Computed values

optB88-vdW gives rhenium incorporated on the molybdenum sublattice (site 3 of 4) in trigonal Mo4 S7 Se1 [P3m1] (substituted fraction x = 1/16) (remark: doubtful: it includes the strain energy of another functional's geometry) a substitutional energy of 1.71 eV.
PBEsol gives indium incorporated on the hafnium sublattice in tetragonal Hf1 O4 Sn1 [P-421m] (substituted fraction x = 1/4) (remark: doubtful) a substitutional energy of 7.48 eV.
r²SCAN+D3(BJ) gives cadmium incorporated on the aluminum sublattice (site 3 of 4) in trigonal Al4 S1 Se3 [P3m1] (substituted fraction x = 1/16) a substitutional energy of 1.51 eV.
PBE gives P substituting for N (site 2 of 2) in Nb4CN2 [I-4m2] (1 in 10) (remark: doubtful: it includes the strain energy of another functional's geometry) a substitutional energy of 3.06 eV.
PBE predicts that carbon incorporated on the nitrogen sublattice (next to 3 Nb and 3 Zr) in hexagonal Hf1 N4 Nb1 Zr2 [P-6m2] (substituted fraction x = 1/16) (remark: doubtful: it includes the strain energy of another functional's geometry) has a substitutional energy of 1.30 eV.
PBEsol predicts that Ga substituting for Si in SiGe2C [P-4m2] (1 in 8) has a substitutional energy of 0.43 eV.
PET-OMat-S (machine-learned potential) predicts that phosphorus incorporated on the sulfur sublattice in rhombohedral S1 Sb2 Se1 Te1 [R3m] ((0001)-oriented, in-plane biaxial strain of -1.5%, 1 of 7 sites doped) (remark: doubtful: it includes the strain energy of another functional's geometry) has a substitutional energy of 0.83 eV.
PBE gives lead incorporated on the gallium sublattice in rhombohedral Al1 Ga1 O3 [R3c] (substituted fraction x = 1/8) a substitutional energy of 4.34 eV.
PET-MAD-S 1.6 (machine-learned potential) predicts that S substituting for N in MoN [P63/mmc] (1 in 16) has a substitutional energy of 1.46 eV.
PBE gives In substituting for Mg in MgScB4 [Pmmm] (1 in 4) (remark: doubtful: it includes the strain energy of another functional's geometry) a substitutional energy of 2.07 eV.
PET-OMat-S (machine-learned potential) gives Ru substituting for Ta (site 4 of 4) in Ta5NbN6 [Cm] (1 in 10) a substitutional energy of 3.96 eV.
PBEsol gives niobium incorporated on the molybdenum sublattice (site 1 of 2) in tetragonal Ca1 Mo2 O8 Pb1 [I-4] (substituted fraction x = 1/4) a substitutional energy of -0.37 eV.
PET-OMat-S (machine-learned potential) gives boron incorporated on the aluminum sublattice in orthorhombic Al1 N3 Sc2 [Cmc21] (substituted fraction x = 1/6) a substitutional energy of 1.83 eV.
r2SCAN predicts that Mg substituting for Al (site 3 of 3) in GaAlAs2 [P3m1] (1 in 9) has a substitutional energy of 0.83 eV.
PET-OMat-S (machine-learned potential) gives germanium incorporated on the indium sublattice (site 3 of 3) in trigonal Al1 Ga2 In3 N6 [P3m1] (substituted fraction x = 1/9) a substitutional energy of -0.72 eV.
PET-OMAD-S (machine-learned potential) gives cadmium incorporated on the calcium sublattice in hexagonal Ca1 Pd5 [P6/mmm] (substituted fraction x = 1/6) a substitutional energy of 2.35 eV.